Simulation summary

Q: What does SevenNet-l3i5 (machine-learned potential) give for a neutral In vacancy (site 1 of 5) in In5Al3As4Sb4 [R3m] (64-atom cell, from the pure elements)?
A: The formation energy is 1.57 eV.